DFT results

Cu (copper) [Fm-3m, #225], Mn-H pair (Mn on Cu's site and interstitial H), 108-site supercell, 1.80 Å apart, sharing 3 host neighbours, H beside 3 Cu
functional: r²SCAN
remark: not checked against measurements
binding energy of the complex (positive if association is favoured): -0.180 eV

one Li atom on free-standing monolayer 1H-MoSe2 with O in place of one Se of the upper face
functional: HSE06+rVV10 on r2SCAN+rVV10 geometries
remark: the same calculation in r2SCAN+rVV10 missed its lab check
binding energy at the most stable site, relative to the free atom (positive = bound): 2.21 eV
relative energy of the permeation transition state (reference: isolated atom): 1.26 eV
energy of the most strongly bound site measured from the adatom state on the pristine sheet: -0.58 eV
energy change from an adatom on the pristine sheet to the transition state for crossing the sheet: 2.89 eV

one Li adatom on 2% biaxially tensile-strained free-standing monolayer 1H-MoS2 with two S vacancies, one on each face, as near as they can be
functional: r2SCAN+rVV10
remark: this method missed its lab check
binding energy at the most stable site, relative to the free atom (positive = bound): 2.81 eV
relative energy of the deepest site (zero: Li atom in its bulk): -1.18 eV
energy of the most strongly bound site measured from the adatom state on the pristine sheet: -0.58 eV

CuAl2 (copper dialuminide) [I4/mcm, #140], Ti-F pair (Ti on Al's site and interstitial F), θ phase structure, 96-site supercell, 3.23 Å apart, sharing no host neighbours, F beside 2 Al
functional: r²SCAN
remark: not checked against measurements; the interaction reaches far, so further shells and periodic images may matter
binding energy of the complex (positive if association is favoured): -0.080 eV